With DFT-r2SCAN, we obtain for ScIrCuIn (F-43m) a volume of 16.6 A^3/atom.